DFT results

compound; symmetry; system; method; remark; average phonon-defect scattering rate at 0.5 THz [ns⁻¹]; average phonon-defect scattering rate at 1 THz [ns⁻¹]; average phonon-defect scattering rate at 1.5 THz [ns⁻¹]; average phonon-defect scattering rate at 2 THz [ns⁻¹]; average phonon-defect scattering rate at 3 THz [ns⁻¹]; average phonon-defect scattering rate at 4 THz [ns⁻¹]
diamond-cubic Ge; Fd-3m; Nb on Ge's site, charge +1, Nb relaxed off the site, like an interstitial beside a vacancy, no free-carrier scattering, 1e20 defects/cm³; PBEsol (partly with r²SCAN force constants) + T-matrix and Boltzmann transport; "the same calculation in r2SCAN missed its lab check on dopants that give free carriers; rough, as its electronic state depends on the k-points; the host's gap nearly or wholly closes in this functional; rough, as an atom is too loosely held to be harmonic; the force constants are rough; sensitive to a small gap between the defect's levels"; 0.31; 150; 56; 110; 150; 220
ZnInGaO4; R3m; As on O's site, ordered model, (1 Ga + 3 Zn)-coordinated O site, charge -1, no free-carrier scattering, 1e20 defects/cm³; PBEsol (partly with r²SCAN force constants) + T-matrix and Boltzmann transport; "the same calculation in r2SCAN missed its lab check on dopants that give free carriers; the defect's scattering is probably a little low; the change in the bonds probably reaches beyond the atoms calculated; the real, disordered material conducts heat much less well"; 0.045; 1.2; 19; 160; 81; 92